Simulation summary

We ran optB88-vdW//rev-vdW-DF2 on Mo(cyclo[C(CHCH3)CHCHCHCHCH])(PhEt) adsorbed on Mo(110) precovered with 4.6 CN per nm² (1.75 nm² cell, PhEt: ethylbenzene) (remark: the same calculation in rev-vdW-DF2 missed its lab check on clean surfaces) and found that its formation energy (against Mo(s), CH4(g) and H2(g)) is 14.62 eV.
When bcc Mo(111) under a thin melt-quenched Al2O3 layer (layer of 48 atoms per nm², mean of 2 samples, 155 Å² surface cell) is calculated with PBEsol + Boltzmann transport (remark: the same calculation in r2SCAN missed its lab check; a learned potential made the layer), the diffuseness 1 - p of electron scattering (share of drift momentum lost, 0 if specular) is 0.918 and the added resistivity times thickness per surface of a thick film is 10.33 μΩ cm nm.
When hexagonal BaTiS3 [P63/mmc] (r2SCAN structure) is calculated with LAK (remark: its Fermi surface is small, so slight doping could change this greatly; it has a gap, or nearly one, in some functional, so may be no metal), the mean Fermi velocity is 2.46 ×10⁵ m/s.
When orthorhombic PtSi [Pnma] is calculated with TASK (remark: not checked against measurements; the lattice has imaginary phonons at 295 K in one or more functionals), the ballistic conductance per area (across the (001) plane) is 0.400 ×10¹⁵ S/m², the ballistic conductance per area (across the (100) plane) is 0.492 ×10¹⁵ S/m², the ballistic conductance per area (across the (010) plane) is 0.431 ×10¹⁵ S/m², the ballistic conductance per area (across the (110) plane) is 0.447 ×10¹⁵ S/m², the ballistic conductance per area (across the (101) plane) is 0.477 ×10¹⁵ S/m² and the ballistic conductance per area (across the (011) plane) is 0.442 ×10¹⁵ S/m².